Mg2C3 (magnesium carbide) [Pnnm] / PET-OMAD-S (machine-learned potential) / atomic volume 12 A^3/atom
Ga4NP2As [P3m1], P3m1-type order, 40% pairs of dissimilar atoms / PET-OMAD-S (machine-learned potential) / atomic volume 18 A^3/atom
PdNi3Au3In3 [P3m1], -1.6% biaxial strain in the (0001) plane / SOGGA11 / atomic volume 18 A^3/atom
ZrNb5C4 (zirconium niobium carbide) [P3m1] / MS1 / atomic volume 14 A^3/atom
ZrNiSi2 (zirconium nickel silicide) [Pmn2_1] / HSE06 / atomic volume 14 A^3/atom
Ca2ZnO3 (calcium zinc oxide) [P-3m1] / PBEsol / atomic volume 12 A^3/atom
SrCu2O2 (strontium copper oxide) [I4_1/amd], ε_biax = +1% in the (100) plane / MACE-MPA-0 (machine-learned potential) / atomic volume 15 A^3/atom
C4H9NO4Se [Pc], pressure: 1 GPa / MACE-MPA-0+D3(BJ) (machine-learned potential) / atomic volume 10 A^3/atom
Mg2Sc2Pt3 [R-3m], -3% biaxial strain in the (0001) plane / PET-OMAD-S (machine-learned potential) / atomic volume 18 A^3/atom
Sn4Si9C [Cm], +0.8% uniaxial strain along [001] / BEEF-vdW / atomic volume 22 A^3/atom
FeTi2Si2 (iron titanium silicide) [P4/mbm], ε_biax = +0.5% in the (100) plane / PET-OMat-S (machine-learned potential) / atomic volume 14 A^3/atom
BaIrPtSe6 (barium iridium platinum selenide) [P312] / r²SCAN / atomic volume 29 A^3/atom
W2MoSe4Te2 [P3m1], -0.75% biaxial strain in the (0001) plane / rev-vdW-DF2 / atomic volume 23 A^3/atom
V3Hf3GeSi2 [P-62m] / PET-OMat-S (machine-learned potential) / atomic volume 16 A^3/atom
LiScTaCoCu2Al3 [Pm], -1.6% biaxial strain in the (001) plane / HSE06 / atomic volume 15 A^3/atom
Be3HgZn3S7 (beryllium mercury zinc sulfide) [R3m] / HSE06 / atomic volume 18 A^3/atom
TiMoGe (titanium molybdenum germanide) [Pnma] / PBEsol / atomic volume 15 A^3/atom
Ta3TiMn8In4 [Pm-3m] / r²SCAN (remark: doubtful) / atomic volume 17 A^3/atom
Zr2TiMo9 intermetallic [Immm] / PBEsol / atomic volume 16 A^3/atom
B4N2AsSb [P-4m2] / r²SCAN / atomic volume 10 A^3/atom
Al4InN2As3 [I-4m2] / LDA / atomic volume 17 A^3/atom
Li2MgSiS2Se2 [Pm], Pm-type order, 58% pairs of dissimilar atoms / PBEsol / atomic volume 22 A^3/atom
V2MoAl intermetallic [P4_2/mmc] / LDA / atomic volume 14 A^3/atom
C3H12InN [R3m] / HSE06+D3(BJ) / atomic volume 11 A^3/atom